We ran LAK ΔSCF on r²SCAN geometries on a Ta atom (bonded to 1 O at 2.14 Å, 5 N at 2.20 to 2.40 Å and 2 Ta at 2.74 to 2.76 Å; in the electrode's outer plane) in a stack of m-phase HfO2(001) contacted on both sides by TaN(001) (remark: atoms' shifts narrowly missed their lab check; one small model of the interface; the stack has a lower, rebuilt form) and found that its difference of the Ta 4f binding energy from that of gaseous TaF5 (the solid's counted from the Fermi level, and the gas's from the vacuum level) is -11.60 eV and its core-level Ta 4f binding-energy shift (relative to the mean line inside the electrode) is 0.26 eV.
When a Ta atom (bonded to 1 O at 2.11 Å, 5 N at 2.21 to 2.33 Å and 1 Ta at 2.73 Å; in the electrode's outer plane) in a stack of amorphous Al2O3 between TaN(001) electrodes with 4.8 more O per nm² is calculated with r²SCAN ΔSCF (remark: atoms' shifts narrowly missed their lab check; one small model of the interface; the stack has a lower, rebuilt form), the difference of the Ta 4f binding energy from that of gaseous TaF5 (the solid's counted from the Fermi level, and the gas's from the vacuum level) is -11.91 eV and the core-level Ta 4f binding-energy shift (relative to the mean line inside the electrode) is -0.17 eV.